Compound	Symmetry	Case	Method	Remark	Result
wurtzite CdS	P63mc	+4.5% shear strain between [11-20] and [0001]	PBE+D3(BJ)	-	lowest zone-centre optic mode frequency (negative when imaginary) 37.44 1/cm
rhombohedral O6 Pb1 Sc2 Zr1	R32	under 4 GPa	DFT-PBEsol	-	a-axis length 5.614 Å; cell length c 13.54 Å; calculated density 6.525 g cm⁻³; ⟨dNN⟩ 2.043 Å; shortest center-to-vertex distance in the Sc coordination polyhedron 2.015 Å; maximum first-shell Sc–neighbour separation r_max 2.141 Å
trigonal Hg1 Mg1 Te3 Zn1	P3m1	-	PET-OMAD-S (machine-learned potential)	without LO-TO splitting	highest optical phonon frequency at Γ 260 1/cm
Bi4 Ge1 Sn1 Te8	-	2D sheet, isotropic in-plane strain of +3.6%	DFT-PBEsol	-	E_strained − E_unstrained 16.97 meV per atom; mean in-plane 2D stress (positive = tensile) 3.112 N/m
hexagonal Na6 S4 Zn1	P6_3mc	-	DFT (r2SCAN)	-	a-axis length 8.879 Å; cell length c 6.857 Å; calculated density 2.352 g cm⁻³; ⟨dNN⟩ 2.580 Å
LiTaRu2	Fm-3m	-	DFT (r2SCAN)	-	B0 201 GPa
CeCo3Ag2	P6/mmm	-	PET-OMat-S (machine-learned potential)	-	enthalpy of formation 0.1 eV/atom
monoclinic K1 P1 S3	C2/m	-	DFT-PBE	without LO-TO splitting	highest optical phonon frequency at Γ 640 1/cm
GeSi2N4	Cc	-1% uniaxial strain along [001]	DFT-PBEsol	-	a-axis length 6.523 Å; lattice constant b 9.352 Å; cell length c 5.629 Å; calculated density 4.347 g cm⁻³; ⟨dNN⟩ 1.749 Å; shortest center-to-vertex distance in the N coordination polyhedron 1.720 Å
γ-HMnO2	-	-	DFT (r2SCAN)	-	mh* (harmonic average over directions) 2.860 m₀; largest local magnetic moment (spin contribution) 3.678 Bohr magnetons
monoclinic Ge5 Si3 Sn2	Cm	(100) plane strained biaxially by +2.4%	DFT-PBE	doubtful	electronic density of states near the Fermi level (within about 0.2 eV) 0.025 states/eV per atom
orthorhombic Al1 Ga3 La2 Ni2	Amm2	(010) plane strained biaxially by +3%	DFT-PBEsol	-	maximum first-shell La–neighbour separation r_max 3.536 Å; relative change in the (010) interplanar spacing -1.864 %
orthorhombic F7 Fe1 Hf1 K1	Cmcm	-	PBE+U	-	enthalpy of formation -3.5 eV/atom
hexagonal Au1 La1 Sn1	P6_3mc	-	DFT (r2SCAN)	doubtful	electronic density of states near the Fermi level (within about 0.2 eV) 0.128 states/eV per atom
trigonal Au3 Cu1 Pd1	P3m1	-	DFT (r2SCAN)	-	enthalpy of formation 0.2 eV/atom
Fe11Ni	P-6m2	on the lattice of Ru11Ni	DFT-PBEsol	-	calculated band gap 0.0 eV
monoclinic Ge1 N8 Si5	Cc	-2.4% strain applied along the [100] axis	DFT (r2SCAN)	-	effective mass of electrons 0.51 m₀
rhombohedral Ga1 O6 Sc3	R3	(0001) plane strained biaxially by -1%	DFT (r2SCAN)	-	E_strained − E_unstrained 2.943 meV per atom; average in-plane stress (tensile positive) -3.971 GPa
monoclinic Cs2 F8 Fe1 Mn1	P2_1/c	-	DFT (r2SCAN)	-	magnetic moment 0.1 Bohr magnetons per atom
trigonal N3 Nb1 Ti1 Zr1	P3m1	-	PET-OMat-S (machine-learned potential)	-	single-crystal elastic constant C44 168.7 GPa; VRH Poisson's ratio 0.297; longitudinal wave speed cL in a polycrystal 7.867 km/s; polycrystalline transverse sound velocity 4.224 km/s; θD from the mean sound velocity 633.1 K
NbW3Se8	Pmm2	-	DFT-PBE	-	electronic density of states near the Fermi level (within about 0.4 eV) 0.255 states/eV per atom
orthorhombic Mn3 O7 Sr1	Pmmn	-	DFT (r2SCAN)	-	largest local magnetic moment (spin contribution) 2.770 Bohr magnetons
triclinic C2 O4 Pb1	P-1	(001) plane strained biaxially by +1%	rev-vdW-DF2	-	a-axis length 5.591 Å; lattice constant b 5.725 Å; cell length c 6.771 Å; calculated density 5.279 g cm⁻³; ⟨dNN⟩ 1.440 Å; shortest center-to-vertex distance in the C coordination polyhedron 1.260 Å
In2B3N5	Fmm2	at 1 GPa	vdW-DF-cx	-	average volume per atom 11 Å^3/atom